DFT results

Task: estimate the r²SCAN result for TiRuRhGa [F-43m, #216].
Answer: plasma frequency ωp 1.11 eV, root-mean-square Fermi velocity 3.03 ×10⁵ m/s and ρ0λ product 138 ×10⁻¹⁶ Ω m²

Task: estimate the r²SCAN result for Cr4PtGa17 [F-43m, #216].
Answer: plasma frequency ωp 1.44 eV, root-mean-square Fermi velocity 1.87 ×10⁵ m/s and ρ0λ product 47.5 ×10⁻¹⁶ Ω m²

Task: estimate the r²SCAN+rVV10 result for Ba3Mg2Bi4 [C2/m].
Answer: plasma frequency ωp 1.29 eV, root-mean-square Fermi velocity 4.23 ×10⁵ m/s, ρ0λ product 132 ×10⁻¹⁶ Ω m², plasma frequency along the direction where it is lowest 0.37 eV, largest principal value of ωp 1.73 eV and ρλ product along the best axis 78.8 ×10⁻¹⁶ Ω m²

Task: estimate the r²SCAN+rVV10 result for Ba2BiTe [Cmcm, #63].
Answer: plasma frequency ωp 0.56 eV, root-mean-square Fermi velocity 2.64 ×10⁵ m/s, ρ0λ product 481 ×10⁻¹⁶ Ω m², plasma frequency along the direction where it is lowest 0.25 eV, largest principal value of ωp 0.73 eV and ρλ product along the best axis 357 ×10⁻¹⁶ Ω m²

Q: What does r²SCAN give for La3MgPt2AuIn2 [Amm2, #38]?
A: The plasma frequency ωp is 3.07 eV, the root-mean-square Fermi velocity is 3.42 ×10⁵ m/s, the ρ0λ product is 19.8 ×10⁻¹⁶ Ω m², the plasma frequency along the direction where it is lowest is 2.37 eV, the largest principal value of ωp is 4.04 eV and the ρλ product along the best axis is 11.9 ×10⁻¹⁶ Ω m².

Q: What does r²SCAN+rVV10 give for BaAg2Bi2 [P4/nmm, #129]?
A: The plasma frequency ωp is 4.00 eV, the root-mean-square Fermi velocity is 7.58 ×10⁵ m/s, the ρ0λ product is 25.1 ×10⁻¹⁶ Ω m², the plasma frequency along the direction where it is lowest is 1.62 eV, the largest principal value of ωp is 4.76 eV and the ρλ product along the best axis is 18.1 ×10⁻¹⁶ Ω m².

Q: What does r²SCAN give for VFe2Ni [R-3m, #166]?
A: The plasma frequency ωp is 3.13 eV, the root-mean-square Fermi velocity is 2.84 ×10⁵ m/s, the ρ0λ product is 16.8 ×10⁻¹⁶ Ω m², the plasma frequency along the direction where it is lowest is 3.09 eV, the largest principal value of ωp is 3.21 eV and the ρλ product along the best axis is 16.7 ×10⁻¹⁶ Ω m².

Task: estimate the r²SCAN result for LaMg5Ag4 [P4/mmm, #123].
Answer: plasma frequency ωp 5.55 eV, root-mean-square Fermi velocity 6.84 ×10⁵ m/s, ρ0λ product 12.1 ×10⁻¹⁶ Ω m², plasma frequency along the direction where it is lowest 4.09 eV, largest principal value of ωp 6.16 eV and ρλ product along the best axis 10.3 ×10⁻¹⁶ Ω m²